{"compound": "outdiffusion of atomic oxygen at the aluminum/cobalt-terminated CoAl(110) surface", "system": "adsorbed oxygen at 10.3 atoms per nm² (7 per cell), only the most loosely bound atom below the surface, moving from its most favorable site between 2.15 and 4.3 Å deep to the most favorable one at most 2.15 Å deep", "method": "rev-vdW-DF2", "remark": "not checked against measurements; magnetic, but relaxed without spin; not the effective barrier, as the route passes a lower minimum that would trap the atom", "energy of the saddle point relative to the starting site, without zero-point energy [eV]": 0.14}